Computed values

SiO$_{2}$(101) surface (α-cristobalite) bearing 4.9 OH/nm² as single silanols, reaction O-Ru(EtCp)* + N2H4 → O-Ru(NHNH2)* + EtCpH (co-reactant's ligand exchange; following O-H* + Ru(EtCp)(dmpd) → O-Ru(EtCp)* + Hdmpd; the grafted Ru is bonded to one O and one OH of the surface; dmpd = 2,4-dimethylpentadienyl), surface supercell of 1.63 nm²; RPBE//r2SCAN+rVV10 (remark: r2SCAN+rVV10 missed its lab check on barriers; a spin crossing wasn't calculated; the reference surface relaxed to a lower form); activation barrier (from the adsorbed state): 1.84 eV; transition-state energy (relative to the separated reactants): 0.88 eV; reverse barrier (from an intermediate): 1.15 eV; overall barrier (largest rise from any state to a later one, desorption included): 2.78 eV
Si(100)-(2×1):OH,H (1 OH + 1 H per dimer, all OH on one side of the row), reaction O-H* + SiH(NMe2)3 → O-SiH(NMe2)2* + HNMe2 (first ligand exchange), simulation cell of area 1.18 nm²; rev-vdW-DF2//r2SCAN+rVV10 (remark: r2SCAN+rVV10 missed its lab check on barriers); activation barrier (from the adsorbed state): 0.32 eV; transition-state energy (relative to the separated reactants): -0.47 eV; reverse barrier (from the adsorbed products): 1.10 eV; overall barrier (largest rise from any state to a later one, desorption included): 0.42 eV